Computed values

compound	symmetry	system	theory	remark	result
Au₂CaGeS₂Se₂	C2	biaxially strained by +2.4% in the (100) plane, cell otherwise fixed	rev-vdW-DF2	-	electron effective mass 0.35 mₑ
Ag₃Co₅Sn₄Zr₄	P4̄3m	-	PBEsol+SOC	doubtful	net spin moment 0.18 μB/atom
O₄PtSi₂	P2₁/c	-	r2SCAN+rVV10	-	reciprocal of the direction-averaged inverse hole effective mass 0.657 mₑ
Ta3V3N10	Amm2	+1% biaxial strain in the (001) plane	PET-OMAD-S (machine-learned potential)	-	cell volume per atom 11.7 Å³ per atom
CoCuF₄	Immm	-	CHGNet 0.3.0 (machine-learned potential)	-	cell volume per atom 11.8 Å³ per atom
As₂BGa	P4̄m2	-	r2SCAN meta-GGA	-	calculated bandgap energy 0.76 eV
PbS₃SnZn	P3m1	fixed PbCdSnS₃ cell	HSE06 hybrid DFT	-	calculated direct gap E_g,dir 0.790 eV
Cd₅Mg₃S₇Te	Cm	-	PET-OMat-S (machine-learned potential)	-	K_0 50 GPa